Computed values

MoTe2(0001) (P63/mmc)/Ge2Sb2Te5(0001) (P-3m1) interface / r2SCAN+rVV10 / W_sep: 0.275 J m⁻² / shortest nearest-neighbor distance across the interface: 3.79 Å / interface dipole potential step ΔV: -0.00893 eV
Fm-3m Al(111) on P63mc MoN(10-11), fit 4 / r2SCAN+rVV10 / W_sep: 3.22 J m⁻² / shortest nearest-neighbor distance across the interface: 1.87 Å / contact potential difference Φ(Al) − Φ(MoN): 0.368 eV
ZnCN2(100) (I-42d)/RbSmO2(10-11) (R-3m) interface / r2SCAN+rVV10 / W_sep: 0.988 J m⁻² / shortest nearest-neighbor distance across the interface: 1.90 Å / interface dipole potential step ΔV: 2.61 eV
Ti3AlC(110) (Pm-3m)/CuGaS2(110) (I-42d) interface / r2SCAN+rVV10 (remark: this method failed a lab check: work of separation) / W_sep: 3.11 J m⁻²
Pm-3m Ti3AlC(100) on Pbam PbZrO3(001) / r2SCAN+rVV10 (remark: this method failed a lab check: work of separation) / W_sep: 3.19 J m⁻²
Fd-3m LiGa(110) on Pnma LaYO3(001) / r2SCAN+rVV10 (remark: this method failed a lab check: work of separation) / W_sep: 1.50 J m⁻²
ThSe2(100) (Pnma)/MoTe2(0001) (P63/mmc) interface / r2SCAN+rVV10 / W_sep: 0.243 J m⁻² / shortest nearest-neighbor distance across the interface: 3.51 Å / interface dipole potential step ΔV: 0.445 eV
Ag(110) (Fm-3m)/RbSmS2(0001) (R-3m) interface, fit 2 / r2SCAN+rVV10 (remark: this method failed a lab check: work of separation) / W_sep: 0.310 J m⁻²
HfS2(0001) (P-3m1)/Cs2SnCl6(111) (Fm-3m) interface / r2SCAN+rVV10 / W_sep: 0.253 J m⁻² / shortest nearest-neighbor distance across the interface: 3.75 Å / interface dipole potential step ΔV: 0.180 eV
Pd(110) (Fm-3m)/BaSiN2(010) (Cmce) interface / r2SCAN+rVV10 (remark: this method failed a lab check: work of separation) / W_sep: 1.43 J m⁻²
ZrGe2(010) (Cmcm)/ScGe2(010) (Cmcm) interface, fit 2 / r2SCAN+rVV10 / W_sep: 3.76 J m⁻² / shortest nearest-neighbor distance across the interface: 2.91 Å / contact potential difference Φ(ZrGe2) − Φ(ScGe2): -1.47 eV
Pnma NiGe(001) on I-42d CuInTe2(110) / r2SCAN+rVV10 (remark: this method failed a lab check: work of separation) / W_sep: 1.08 J m⁻²